Calculated properties

According to r2SCAN on HSE06 geometries, an Al dopant on a La site (Al_La) in hexagonal La2O3 (charge +1, spin 1/2, about Cs symmetry, nucleus: O with 4 La at 2.38 to 2.44 Å, 2.96 Å from the atom with the most spin, mean of 2 alike) has a ¹⁷O quadrupole coupling constant of -0.66 MHz and a net spin within the atom's Voronoi cell of 0.026 electrons.
At the r2SCAN on HSE06 geometries level, interstitial O next to interstitial O in β-Ga2O3 (space group C2/m) (charge +1, spin 1/2, about C1 symmetry, nucleus: O with 3 Ga at 1.84 to 1.94 Å, 2.69 Å from the atom with the most spin) (remark: this charge is never the stable one) shows a ¹⁷O quadrupole coupling constant of 6.05 MHz and a net spin within the atom's Voronoi cell of 0.018 electrons.
At the r2SCAN on HSE06 geometries level, a Mg dopant on an Al site (Mg_Al) in alpha-Al2O3 (charge +1, spin 1, about C1 symmetry, nucleus: O with 3 Al at 1.87 to 2.05 Å and 1 Mg at 2.36 Å, with the most spin) shows a ¹⁷O quadrupole coupling constant of -9.84 MHz and a net spin within the atom's Voronoi cell of 0.606 electrons.
At the r2SCAN on HSE06 geometries level, a defect pair of a B dopant on a Si site and a Mg dopant on a Si site (B_Si–Mg_Si) in quartz (SiO2) (space group No. 154) (charge -2, spin 1/2, about C1 symmetry, nucleus: O with 1 B at 1.47 Å and 1 Mg at 2.00 Å, with the most spin) shows a ¹⁷O quadrupole coupling constant of -14.3 MHz and a net spin within the atom's Voronoi cell of 0.853 electrons.
According to PBEsol on HSE06 geometries, a defect pair of an Al dopant on a Hf site and a N dopant on an O site (Al_Hf–N_O) in monoclinic HfO2 (space group No. 14) (charge +1, spin 1/2, on the O site with 3 Hf at a mean 2.08 Å, about C1 symmetry, nucleus: O with 3 Hf at 2.05 to 2.13 Å, 2.64 Å from the atom with the most spin) (remark: this charge is never the stable one; the sign means little, as η is near 1) has a ¹⁷O quadrupole coupling constant of -0.74 MHz.
According to r2SCAN on HSE06 geometries, a defect pair of a B dopant on a Si site and H in an interstitial position (B_Si–H_i) in sinoite (Si2N2O) (charge +1, spin 1/2, about C1 symmetry, nucleus: O with 1 B at 1.43 Å and 1 Si at 1.64 Å, 2.45 Å from the atom with the most spin) has a ¹⁷O quadrupole coupling constant of -6.21 MHz and a net spin within the atom's Voronoi cell of 0.047 electrons.
According to r2SCAN on HSE06 geometries, a defect pair of an O dopant on a C site and a Si-site vacancy (O_C–V_Si) in 3C-SiC (3C polytype, charge 0, spin 1, about C3v symmetry, nucleus: O with 3 Si at 1.83 Å, part of the defect, 3.46 Å from the atom with the most spin) has a ¹⁷O quadrupole coupling constant of 7.00 MHz and a net spin within the atom's Voronoi cell of 0.001 electrons.
At the PBEsol on HSE06 geometries level, interstitial O next to interstitial O in HfZrO4 (space group Pc) (polar orthorhombic phase, Hf and Zr in alternate (001) planes, charge +1, spin 1/2, about C1 symmetry, nucleus: O with 1 O at 1.32 Å, 1 Zr at 2.18 Å and 1 Hf at 2.19 Å, part of the defect and with the most spin) (remark: this charge is never the stable one; the sign means little, as η is near 1) shows a ¹⁷O quadrupole coupling constant of 10.7 MHz.
According to r2SCAN on HSE06 geometries, vanadium (V, which isn't a vacancy) on Zn's site in wurtzite ZnO (space group P63mc) (charge +2, spin 1/2, about Cs symmetry, nucleus: O with 1 V at 1.80 Å and 3 Zn at 2.10 to 2.17 Å, 1.8 Å from the atom with the most spin) has a ¹⁷O quadrupole coupling constant of 0.73 MHz and a net spin within the atom's Voronoi cell of 0.002 electrons.
According to DFT-HSE06, an O-site vacancy (V_O) in rutile (TiO2) (charge +1, spin 1/2, about Cs symmetry, nucleus: O with 3 Ti at 1.87 to 2.00 Å, 2.0 Å from the atom with the most spin) (remark: the defect's images may have set the spin's place; its structure isn't quite that of the measured centre; the sign means little, as η is near 1) has a ¹⁷O quadrupole coupling constant of -1.30 MHz and a quadrupole asymmetry parameter of 0.98.
At the r2SCAN on HSE06 geometries level, C in an interstitial position (C_i) in monoclinic ZrO2 (space group No. 14) (charge +1, spin 1/2, about C1 symmetry, nucleus: O with 1 C at 1.40 Å and 3 Zr at 2.19 to 2.41 Å, 1.4 Å from the atom with the most spin) (remark: this charge is never the stable one) shows a ¹⁷O quadrupole coupling constant of -6.91 MHz and a net spin within the atom's Voronoi cell of 0.091 electrons.